Ba2PtAuAs2 in P-6m2 was studied in r2SCAN+rVV10, where its quadrupole coupling size (Au) equals 566 MHz and its highest NQR line (Au) equals 283 MHz.